Calculated properties

| Compound | Symmetry | System | Method | Remark | Result |
|---|---|---|---|---|---|
| Mg2Zn3O5 | R3m | neutral Mg vacancy (site 1 of 2), 30-atom cell | PBE+D3 | - | total magnetic moment per cell 1.914 Bohr magnetons; max. atomic spin moment ms 0.431 Bohr magnetons |
| Na₃TaS₄ | P-43m | neutral Ta vacancy, 32-atom cell | HSE | - | total magnetic moment per cell 5 Bohr magnetons; max. atomic spin moment ms 0.750 Bohr magnetons |
| Li₄SrSe₂I₂ | P4/mmm | neutral I vacancy (4-fold site), 36-atom cell | GGA-PBEsol | - | total magnetic moment per cell 1 Bohr magnetons; max. atomic spin moment ms 0.028 Bohr magnetons |
| Al₅PAs₃Sb | R3m | Sn-on-As substitution (site 1 of 3), 1 in 12 | r2SCAN+rVV10 | doubtful | total magnetic moment per cell 0.111 Bohr magnetons; max. atomic spin moment ms 0.015 Bohr magnetons |
| Ge3Sn3N8 | C2 | neutral N vacancy (site 3 of 4), 28-atom cell | GGA-PBEsol | doubtful: the moment doesn't fit the electron count, so bands are partly filled on this k-mesh | total magnetic moment per cell 0.630 Bohr magnetons; max. atomic spin moment ms 0.048 Bohr magnetons |
| Pb₂CdI₆ | P3m1 | Ag-on-Pb substitution (site 1 of 2), 1 in 8 | DFT-LDA | - | total magnetic moment per cell 0.997 Bohr magnetons; max. atomic spin moment ms 0.192 Bohr magnetons |
| tausonite (SrTiO₃) | - | neutral Ti-on-Sr antisite defect, 40-atom cell | GGA-PBE | - | total magnetic moment per cell 1.996 Bohr magnetons; max. atomic spin moment ms 1.521 Bohr magnetons |
| antifluorite Li₂S | Fm-3m | Cl-on-S substitution, 12.5% Cl | DFT-LDA | doubtful | total magnetic moment per cell 0.015 Bohr magnetons; max. atomic spin moment ms 0.000 Bohr magnetons |
| In₂Ga₆TeSe₇ | P3m1 | Sn-on-Ga substitution (site 2 of 6), 5.56% Sn | PBE+D3(BJ) | doubtful | total magnetic moment per cell 0.245 Bohr magnetons; max. atomic spin moment ms 0.033 Bohr magnetons |
| CdMgS₂ | P3m1 | Mn-on-Cd substitution, 1 in 9 | r²SCAN | - | total magnetic moment per cell 5 Bohr magnetons; max. atomic spin moment ms 4.219 Bohr magnetons |
| ZrTi3O8 | Cm | N substituting for O (site 1 of 8), 1 in 24 | GGA-PBEsol | - | total magnetic moment per cell 1 Bohr magnetons |
| w-BN | - | Zn-on-B substitution, 1 in 24 | GGA-PBE | doubtful | total magnetic moment per cell 0.333 Bohr magnetons; max. atomic spin moment ms 0.038 Bohr magnetons |